{"compound": "low-density a-InGaZnO4 model with ρ = 4.75 g·cm⁻³", "system": "In atom (bonded to 5 O at 2.09 to 2.13 Å), defect-free, quenched sample 3", "method": "r2SCAN with semicore states", "remark": "such values missed their lab check, which had only other elements; a learned potential made the glass", "¹¹⁵In nuclear quadrupole coupling constant (C_Q) [MHz]": 215}
{"compound": "cubic diamond (carbon)", "system": "Sn(C), neutral", "method": "r2SCAN + T-matrix and Boltzmann transport", "remark": "this method missed its lab check", "number density of defects degrading the 300 K lattice thermal conductivity by 10% [cm⁻³]": 1.1e+18, "number density of defects degrading the 300 K lattice thermal conductivity by 50% [cm⁻³]": 1.7e+19}
{"compound": "Σ43 (761)[-111] symmetric tilt grain boundary in fcc Cu", "method": "r2SCAN + Landauer transport", "remark": "this method missed its lab check", "RA [fΩ m²]": 0.0782, "⟨R⟩, average electron reflection probability [%]": 8.37, "Landauer conductance per unit area [×10¹⁵ S/m²]": 1.070}
{"compound": "gas-phase dissociative ionization e⁻ + AlCl2(dmae) → AlCl(dmae) + Cl⁺ + 2 e⁻", "system": "dmae: 2-dimethylaminoethoxo", "method": "ωB97M-V//ωB97X-D3(BJ)", "remark": "not checked against measurements", "thermochemical onset at 0 K [eV]": 18.52}
{"compound": "SiHCl3(ads) → SiCl3(ads) + H(ads) on NiSi(111) with mixed Ni/Si termination", "method": "optB88-vdW//rev-vdW-DF2", "remark": "not checked against measurements", "reaction energy for separately adsorbed reactants and products [eV]": -1.31}
{"compound": "bare Ru(0001)", "system": "reaction Ru(cymene)(chd) → C16H21Ru* + H* (by C-H scission; Ru(cymene)(chd) = (1,3-cyclohexadiene)(p-cymene)ruthenium), 1.01 nm² cell, gas at 10 Pa", "method": "transition-state theory on rev-vdW-DF2//r2SCAN+rVV10", "remark": "this method missed its lab check on sticking probabilities; a higher saddle may lie on the way; crowded by its periodic images; with estimated vibrations", "log10 of the rate constant of the reverse reaction in s⁻¹ at 250 °C": 4.0, "log10 of the reaction probability at 250 °C": 0.0}
{"compound": "AuCd-type PtMo", "method": "r2SCAN (VASP)", "remark": "not checked against measurements", "specific Sharvin conductance, (001) plane [×10¹⁵ S/m²]": 0.453, "specific Sharvin conductance, (100) plane [×10¹⁵ S/m²]": 0.735, "specific Sharvin conductance, (010) plane [×10¹⁵ S/m²]": 0.839, "specific Sharvin conductance, (110) plane [×10¹⁵ S/m²]": 0.883, "specific Sharvin conductance, (101) plane [×10¹⁵ S/m²]": 0.654, "specific Sharvin conductance, (011) plane [×10¹⁵ S/m²]": 0.798}
{"compound": "β-silicon nitride", "system": "Ge(Si), charge -1, spin 1/2, about Cs symmetry, nucleus: Si with 4 N at 1.71 to 1.74 Å, 5.88 Å from the atom with the most spin, mean of 2 alike", "method": "PBEsol on HSE06 geometries", "remark": "this charge is never the stable one", "atomic spin population (Voronoi partitioning) [electrons]": 0.008}
{"compound": "aqueous-phase scission of the Si-C linkage by OH⁻ in the SiF3-CH3 cluster representing an organosilicate low-κ dielectric", "system": "6 further explicit waters, etchant at 1 mol/L, associative path", "method": "r2SCAN-D4/SMD//B3LYP-D4", "remark": "this method missed its lab check; the change with temperature is unreliable", "per-bond log10 TST rate (rate in s⁻¹) for 1 M etchant at T = 80 °C": -5.8}
{"compound": "polar o-ZrO2 with 12.5% of the cations replaced by Ti", "system": "stress-free, one quasi-random Zr28Ti4O64 cell", "method": "DFT-r2SCAN", "average low-frequency dielectric constant at constant strain": 33.4, "εa at fixed strain (static, long axis)": 24.5, "ε22^S (static)": 36.6, "static dielectric constant parallel to the polarization axis c at constant strain": 39.3}
{"compound": "H-atom loss on electron ionization of gaseous HNO (products: NO⁺ + H + 2 e⁻)", "method": "r2SCAN-D4//ωB97X-D3(BJ)", "remark": "not checked against measurements", "thermochemical onset at 0 K [eV]": 11.47}
{"compound": "dissociative electron attachment to gas-phase CH2 yielding CH⁻ + H", "method": "B2GP-PLYP-D3(BJ)//ωB97X-D3(BJ)", "remark": "not checked against measurements", "thermochemical onset at 0 K [eV]": 3.13}
{"compound": "H2O + Ga(OH)2(AsH2)(H2O) → AsH3 + Ga(OH)3(H2O) (in water)", "system": "undissociated molecules at 1 mol/L in pure water, no explicit solvent", "method": "r2SCAN-D4/SMD//B3LYP-D4", "remark": "checked against only a few measurements", "ΔG of reaction (25 °C) [kJ mol⁻¹]": -3.4}
{"compound": "GaAs (gallium(III) arsenide)", "system": "Ti(Ga)", "method": "r2SCAN with HSE06 band edges", "remark": "such peaks were too low in GaN; this method missed its lab check on levels", "emission peak energy for radiative electron capture in charge state +1 [eV]": 0.68}
{"compound": "SiO2 in non-crystalline form", "system": "reaction Si-O + NH3 → Si-NH2 + H-O of one molecule with one Si-O bond, at one 1.63 Å bond picked as typical, with the attacked Si bonded to 4 O, and the leaving O to 2 Si at an angle of 126° to the bond, at the transition state", "method": "r2SCAN+rVV10", "remark": "a learned potential made the glass", "partial-Hessian imaginary frequency (remaining host atoms fixed) [cm-1]": 163, "interatomic distance from the attacked Si center to the leaving-group O [Å]": 2.46, "interatomic distance from the attacked Si center to the N of the reacting molecule [Å]": 1.84, "N–H distance (N from the molecule, H the transferred atom) [Å]": 1.08, "d(O_leaving–H_transferred) [Å]": 1.46}
{"compound": "Al(111) with one Al atom 2.4 Å below the surface replaced by In", "method": "rev-vdW-DF2", "remark": "this method missed its lab check on pure metals", "E_subst for In replacing Al, with μ(In) = E(InH3, gas) − (3/2)E(H2, gas) and μ(Al) = E(solid Al) per atom [eV]": -1.46, "ΔE_seg (this site minus the equivalent site at 4.7 Å depth) [eV]": -0.04}
{"compound": "SiCl4 adsorbed at the (011) face of IrSi with Si termination (axis convention b < a < c)", "method": "rev-vdW-DF2", "Cl–Si bond length in the adsorbate [Å]": 2.04}
{"compound": "zinc-blende aluminium phosphide", "system": "Si(i), charge +2, no free-carrier scattering", "method": "PBEsol (partly with r2SCAN force constants) + T-matrix and Boltzmann transport", "remark": "the same calculation in r2SCAN missed its lab check on dopants that give free carriers; the defect's scattering is probably a little low", "number density of defects degrading the 300 K lattice thermal conductivity by 10% [cm⁻³]": 2.8e+18, "number density of defects degrading the 300 K lattice thermal conductivity by 50% [cm⁻³]": 6.2e+19}
{"compound": "gas-phase ion-pair dissociation e⁻ + TiOF → TiF⁺ + O⁻ + e⁻", "method": "r2SCAN-D4//ωB97X-D3(BJ)", "remark": "not checked against measurements; an electronic state is unsure", "thermochemical onset at 0 K [eV]": 12.57}
{"compound": "Mo (molybdenum)", "system": "Ti(Mo)", "method": "DFT-r2SCAN", "remark": "the same calculation in PBEsol missed its lab check", "defect relaxation volume [Å3]": -0.2, "strain derivative of the formation energy under tensile biaxial strain in the (110) plane [meV/%]": 4, "∂E_form/∂ε for [100] uniaxial loading with free lateral relaxation, tensile strain positive [meV/%]": 2}
{"compound": "zinc-blende Si0.5Ge0.5", "system": "Si(i), an ordered alloy, net spin 0 μB at charge +2 and 1 μB at charge +1", "method": "HSE06 + one-dimensional multiphonon theory", "remark": "it has rearranged away from the named sites; one charge is never the lowest (negative U); one vibration describes it poorly; such values missed their lab check badly, and real capture can be far faster", "hole capture cross section by direct multiphonon emission at 300 K for the defect in charge state +1 [cm²]": 1e-16, "hole capture cross section by direct multiphonon emission at 150 K for the defect in charge state +1 [cm²]": 5.6e-17, "hole capture cross section by direct multiphonon emission at 450 K for the defect in charge state +1 [cm²]": 1.1e-16, "hole capture coefficient Cp at 300 K by direct multiphonon capture, initial charge state +1 [cm³/s]": 1.7e-09, "activation energy of the hole capture cross section near 300 K for charge state +1 [eV]": 0.01}
{"compound": "clean W(110)", "system": "reaction W(CO)6 → W(CO)5* + CO*, 1.13 nm² cell", "method": "optB88-vdW//r2SCAN+rVV10", "remark": "r2SCAN+rVV10 missed its lab check on barriers; a lower path may exist; other bonds change too", "apparent activation energy relative to the separated reactants [eV]": -4.24}
{"compound": "elementary step COOH* + * → CO2* + H* on CoSi2(111) with Si termination", "method": "harmonic transition-state theory on r2SCAN+rVV10//rev-vdW-DF2", "remark": "the same calculation in rev-vdW-DF2 missed its lab check on barriers", "log10 of the forward rate constant in s⁻¹ at 200 °C": 2.8, "log10 of the forward rate constant in s⁻¹ at 300 °C": 4.6, "log10 of the forward rate constant in s⁻¹ at 400 °C": 5.9, "base-10 logarithm of the per-site reverse rate constant in s⁻¹ at 300 °C and unit coverages": 0.3}
{"compound": "the reaction SiClI3* → SiClI2* + I* on Si-terminated tetragonal MoSi2(112)", "method": "optB88-vdW//rev-vdW-DF2", "remark": "the same calculation in rev-vdW-DF2 missed its lab check; the saddle is mainly another motion than the bond's breaking; further bonds break past the saddle", "apparent activation energy relative to the gas-phase reactant [eV]": -1.96}